Simulation summary

According to SevenNet-l3i5+D3(BJ) (machine-learned potential), the (100) surface of BaLiTeF (P4/nmm) (6.7 Å film) has a specific surface energy of 0.70 J m-2.

At the LDA level, the (110) surface of MgZnO2 (P4/mmm) (17.0 Å film) (remark: doubtful: it includes the strain energy of another functional's geometry) shows a specific surface energy of 1.07 J m-2.

According to RPBE, a Ga3P2As(010) slab (Imm2, orthorhombic) (17.8 Å film) has a specific surface energy of 0.62 J m-2.

According to PBE, an ordered AlAs0.5P0.5(11-20) slab (P3m1, trigonal) (5.9 Å film) (remark: doubtful: it includes the strain energy of another functional's geometry) has a specific surface energy of 0.77 J m-2.

According to MACE-MPA-0 (machine-learned potential), a Sr2RuNbO6(100) slab (I4/m, tetragonal) (11.1 Å film) has a specific surface energy of 1.05 J m-2.

At the LDA level, the (110) surface of MgIn (P4/mmm) (13.9 Å film) shows a specific surface energy of 0.69 J m-2.

According to PBE, a hexagonal zinc sulphide(11-20) slab (5.8 Å film) has a specific surface energy of 0.40 J m-2.

At the SevenNet-l3i5 (machine-learned potential) level, a ZrSiC2(11-20) slab (P6_3mc, hexagonal) (6.6 Å film) shows a specific surface energy of 0.92 J m-2.

At the LDA (VWN) level, an elemental silver(11-20) slab (R-3m, rhombohedral) (4.3 Å film) (remark: doubtful: it includes the strain energy of another functional's geometry) shows a specific surface energy of 1.37 J m-2. As measured, Ag (Fm-3m) has a mean surface energy of 1.12 J/m² (at the melting point).

According to PBE, a CsCl-type TiOs(110) slab (13.0 Å film) has a specific surface energy of 2.87 J m-2.

According to PET-OMat-S (machine-learned potential), a Co2NiSi6(10-10) slab (P-3m1, trigonal) (6.5 Å film) has a specific surface energy of 1.72 J m-2.

At the optB88-vdW level, the (11-20) surface of AuCd (R-3m) (7.5 Å film) (remark: doubtful: it includes the strain energy of another functional's geometry) shows a specific surface energy of 0.80 J m-2.

According to PET-MAD-S 1.6 (machine-learned potential), an ordered LiCl0.5Br0.5(11-20) slab (P3m1, trigonal) (8.0 Å film) has a specific surface energy of 0.21 J m-2.

At the LDA level, the (10-11) surface of Sn4As3 (R-3m) (3.6 Å film) (remark: doubtful: it includes the strain energy of another functional's geometry) shows a specific surface energy of 0.69 J m-2.

At the revPBE level, a ZrNb2(010) slab (Fmmm, orthorhombic) (4.9 Å film) (remark: doubtful: it includes the strain energy of another functional's geometry) shows a specific surface energy of 1.78 J m-2.

At the PET-OMat-S (machine-learned potential) level, a TaNbW2Si8(010) slab (Cmm2, orthorhombic) (8.0 Å film) shows a specific surface energy of 2.05 J m-2.